Simulation summary

Within r2SCAN+rVV10, the Zr7MoN8(100) surface (Fm-3m, cubic) is found to have a surface energy γ of 1.82 J m-2.